According to r2SCAN, Li6Er(BO3)3 [P21/c] (remark: 4f moments left out) has an effective volume of the most weakly bound Li atom of -0.4 Å³ and a change in net cell magnetisation due to a single neutral Li vacancy of 0.99 Bohr magnetons.